First-principles data

Within PET-OMAD-S (machine-learned potential), the (010) surface of BaMg5Au2 [Immm] (12.4 Å film) is found to have a surface energy γ of 0.68 J/m².
Within HSE06, MgSnIn₄S₈ [R3m] is found to have a density of states within about 0.4 eV of the Fermi energy of 0.123 states/eV per atom.
S at the O position (4-fold site) in Ba₂UCuO₆ [I4/m] (1-in-18 replacement) was studied in PBEsol, where its ΔE_sub equals 2.65 eV.
ScCuB [Cmcm] was studied in r2SCAN+D3(BJ)-ATM, where its atomic volume equals 12.3 Å^3/atom.
Within HSE06, Mo at the Ta position in TaTi₃Si₂Ge₂ [Pmm2] (1-in-4 replacement) (remark: doubtful: it includes the strain energy of another functional's geometry) is found to have a ΔE_sub of 0.41 eV.
Within SOGGA, As at the Ge position in ScZnGe [P6₃/mmc] (1-in-12 replacement) is found to have a density of states within about 0.4 eV of the Fermi energy of 0.279 states/eV per atom.
Sb at the As position (site 2 of 2) in ordered AlP₀.₅As₀.₅ [C222] (1-in-18 replacement) was studied in r²SCAN, where its a-axis lattice constant equals 5.594 Å, its lattice constant b equals 16.77 Å, its cell length c equals 5.585 Å, its mean dopant-site bond length (CN = 4) equals 2.592 Å and its ΔV_atom/V_atom equals 0.714 %.
Within r2SCAN+rVV10, a 2D slab of δ-gallium selenide (thickness of 2 layers) is found to have a VBM depth below vacuum of 5.73 eV. Experimentally, GaSe (phase not stated) has an ionisation energy of 5.4 eV.
The (100) surface of Sc3Ir2Cu [Cmmm] (4.6 Å film) was studied in HSE06, where its density of states within about 0.2 eV of the Fermi energy equals 0.534 states/eV per atom.
Within r2SCAN-L, Sb substituting for Te in HfSTe [P-3m1] (1 in 8) (remark: doubtful: it includes the strain energy of another functional's geometry) is found to have a ΔE_sub of 1.39 eV.
ordered In₀.₂Ga₀.₈Sb [Imm2] was studied in BEEF-vdW, where its calculated bandgap energy equals 0.00 eV.
the (112̄0) Be₂Hf surface [P6/mmm] (11.3 Å slab) was studied in MS0, where its density of states within about 0.2 eV of the Fermi energy equals 0.862 states/eV per atom.
Fe₆Co₂Pd₃Ni [P4mm] was studied in EAM (force field) (remark: doubtful: it relaxed to a cell whose proportions differ from the given one's by over 8%), where its single-crystal elastic constant C44 equals 102.5 GPa and its ν_H equals 0.390.
Within LDA, a neutral Al vacancy in CoPtNi₂Al₄ [I4/mmm] (32 atoms per supercell, pure elements as reference) (remark: doubtful: it includes the strain energy of another functional's geometry) is found to have a ΔE_f of 2.53 eV.
Se at the I position (site 4 of 5) in Cs₂Hg₃I₈ [P1] (1-in-16 replacement) was studied in TM, where its M_tot per cell equals 1 μ_B and its largest atomic spin magnetic moment equals 0.354 μ_B.
B substituting for C in Ti6C2O [P42/mnm] (12.5% B) was studied in LDA, where its density of states within about 0.4 eV of the Fermi energy equals 0.615 states/eV per atom.